When CrSiTeO8 (P21/c) is calculated with r2SCAN+rVV10, the shear modulus μ is 25 GPa and the Young's modulus (Y) is 59 GPa.

We ran r2SCAN+D4 on BiHgO₂Cl (P2₁/m) and found that its cell volume per atom is 19.5 Å3/atom.

We ran r2SCAN on W₃Sb (P4/nmm) and found that its ΔEf is 0.15 eV atom⁻¹.

We ran r2SCAN+rVV10 on a (112̄2)-oriented Cd₃TeSe₂ surface (P3m1) and found that its E_surf is 0.54 J/m2.

When MgNiAl₆V₆O₂₄(AsO₄)₂ (R3) is calculated with r2SCAN+rVV10, the ρ is 3.60 g cm⁻³, the decomposition energy ΔEd (compound minus competing phases) is 145 meV per atom and the E_coh is 5.68 eV atom⁻¹.

We ran r2SCAN on LiWAsO₆ (P4₂nm) and found that its net magnetization is 0.00 μB/atom.

We ran G0W0@r2SCAN (with r2SCAN's spin-orbit coupling added) on Ba₂CaTeO₆ (Fm3̄m) and found that its smallest direct bandgap in single-shot GW (G₀W₀) with spin–orbit effects is 5.99 eV and its calculated difference between the direct and fundamental band gaps (G0W0+SOC) is 0.00 eV.

We ran r2SCAN+rVV10 on (CO₂)(SO₂F₂) (P4̄2₁m) and found that its cell volume per atom is 13.7 Å3/atom.

We ran r2SCAN+rVV10 on a (011̄2)-oriented GdW₃(N₃)₂₄ surface (P3) (remark: perhaps lowered by a distortion) and found that its E_surf is 0.12 J/m2.

When a (121)-oriented AgAu₄ surface (I4/m) is calculated with r2SCAN, the workfunction is 5.00 eV.

We ran r2SCAN on rhombohedral perovskite LAO and found that its net magnetization is 0.00 μB/atom.

We ran LDA on Cu₇Se₄ (P4̄3m) and found that its ΔEf is -0.02 eV atom⁻¹.